Simulation summary

gaseous Cu(OH)(Me-amd), name: (N,N'-dimethylacetamidinato)(hydroxo)copper / G0W0@ωB97X-D3(BJ)//ωB97X-D3(BJ) (remark: not checked against measurements) / binding energy of occupied level 19 (counted from the highest, with levels of like energy grouped) 13.4 eV / binding energy of occupied level 20 (counted from the highest, with levels of like energy grouped) 13.8 eV / binding energy of occupied level 21 (counted from the highest, with levels of like energy grouped) 14.3 eV / binding energy of occupied level 22 (counted from the highest, with levels of like energy grouped) 14.3 eV / binding energy of occupied level 23 (counted from the highest, with levels of like energy grouped) 14.6 eV / binding energy of occupied level 24 (counted from the highest, with levels of like energy grouped) 14.7 eV
bixbyite In2O3 (Ia-3), Ag on In's site, charge +1, spin 1/2, on the In site with 6 O at a mean 2.18 Å, about Ci symmetry, nucleus: In with 6 O at 2.13 to 2.22 Å, 3.87 Å from the atom with the most spin, mean of 2 alike / PBEsol on HSE06 geometries / net spin on the atom (in its Voronoi cell) 0.002 electrons
alpha-quartz GeO2 (P3121), Ag on Ge's site / DD-RSH-CAM (remark: less sure for a partly filled d or f shell; a charge may not be stable; the host's gap may be too wide) / transition level above valence band (+1/0) 4.09 eV / transition level below conduction band (+1/0) 4.29 eV
dissociation of adsorbed CoH(PF3)4 into adsorbed Co(PF3)4 and H on Co/Si-terminated CoSi(100) at a preadsorbed Si coverage of 12.8 nm⁻², cell cross-section 1.56 nm^2 / harmonic transition-state theory on rev-vdW-DF2 (remark: this method missed its lab check on clean surfaces' barriers; no saddle was found on the path) / log10 of the forward rate constant in s⁻¹ (200 °C) 8.9 / log10 of the forward rate constant in s⁻¹ (300 °C) 9.8 / log10 of the forward rate constant in s⁻¹ (400 °C) 10.4 / log10 of the backward rate constant in s⁻¹ (300 °C, per site at unit coverages) 2.5 / log10 of the reaction probability per collision from the gas (300 °C) -2.0
silver at the coincidence-lattice interface of iridium (111) with the titanium-terminated (111) face of TiN, 1 solute per 1.02 nm², 16:13 surface unit cell match, twist angle 13.9°, TiN strain 0.8% and 0.8% / RPBE (remark: the same calculation in r2SCAN missed its lab check; an idealized interface, with no sites tried inside the TiN; the conductor would break within itself first) / Rice-Wang change in the work of separation per solute atom (negative if embrittling) (solute on the TiN fracture surface) -1.66 eV
Ti/ML-WSe2 (single adatom) at 3% biaxial tension / rev-vdW-DF2 (remark: the same calculation in r2SCAN+rVV10 missed its lab check on metal adatoms; a closer site of lower spin may have been missed) / adsorption energy from the free atom (negative if bound) -1.911 eV
4H-SiC (P63mc) with V on 1.56% of the Si sites (7.6×10²⁰ cm⁻³), periodic array of neutral dopants, site beside 4 C (quasi-cubic), at the undoped r2SCAN lattice, site symmetry m, no spin-orbit coupling / TASK on r²SCAN geometries (remark: not checked against measurements; another form is close in energy, and other methods may prefer it) / share of the conduction band edge on V 15 % / spin splitting of the conduction band edge (minority minus majority) -0.059 eV
SiH2Cl2 adsorbed on Ni/Si-terminated NiSi(111) precovered with 1.3 iPr-amd per nm², 1.54 nm² cell, iPr-amd: N,N'-diisopropylacetamidinate / optB88-vdW//rev-vdW-DF2 (remark: the same calculation in rev-vdW-DF2 missed its lab check on clean surfaces; the clean surface's cell may differ in width) / change in adsorption energy from the clean surface (positive if weaker) -0.19 eV
bare Pt(111), O atom (bonded to 3 Pt of the surface) of adsorbed atomic O, coverage 0.94 per nm² / r²SCAN on r²SCAN+rVV10 geometries / Bader charge of O (ground state) -0.71 e / Bader charge of O (with the core hole, counting its charge) -0.60 e / adsorbate's gain of Bader electrons with the core hole (which overstates the charge transfer) 0.89
CoSi2 (Fm-3m), randomly placed Zn atoms on Co sites, 2.9 per 100 lattice sites, or 9% of the Co sites / LDA on PBEsol geometries / density of states at the Fermi level 0.26 states/(eV atom)
Hf0.5Zr0.5O2 + 6.25 at.% Sr + 12.5 at.% Nb (cation basis), orthorhombic Pbca, antipolar, stress-free, Hf13Zr13Nb4Sr2O64 SQS supercell, one configuration / r2SCAN (remark: not checked against measurements) / shortest edge of the pseudocubic cell 5.040 Å / middle edge of the pseudocubic cell 5.101 Å / longest edge of the pseudocubic cell 5.266 Å
excess Sb atom in non-crystalline Ti42Si8N50, largest-void insertion with ionic relaxation, mean of the per-site values / r2SCAN (remark: not checked against measurements; a learned potential made the glass; the glass settled further at some sites) / solution energy (against bulk Sb) 0.44 eV
In-Zn-O in the amorphous phase (In:Zn at. ratio 5:1), O atom (bonded to 4 In at 2.07 to 2.31 Å), melt-quench model no. 6, without defects / r²SCAN with semicore states (remark: such values missed their lab check; a learned potential made the glass) / quadrupole coupling C_Q of ¹⁷O -2.15 MHz
monoclinic ZrO2(010) between TiN(001) electrodes with 5.5 more O per nm², added N atom (bonded to 1 N at 1.36 Å, 2 Ti at 2.00 to 2.03 Å and 1 Zr at 2.35 Å; 0.7 Å outside the electrode's outer plane) at N on O's site (0.7 Å outside the electrode's outer plane) in a stack / r2SCAN (remark: one small model of the interface; includes a wider rearrangement of the stack; atoms move off their sites) / Bader charge of N (ground state) -0.96 e
non-crystalline GeSe2, one H2O molecule, most favorable site in one cell, center to nearest glass atom 3.08 Å before insertion, shortest contact after insertion 2.54 Å for H–Se / r²SCAN+rVV10 (remark: not checked against measurements; a learned potential made the glass) / solution energy (from the free gas, negative if bound) -0.56 eV / zero-point correction to the solution energy 0.06 eV
NbC (Fm-3m), Ti migration by the vacancy mechanism, on Nb's site, paired with a vacancy of Nb / RPBE on r²SCAN geometries (remark: not checked against measurements; the ideal crystal is unstable in this method) / solute-vacancy binding energy (positive if they attract) -0.06 eV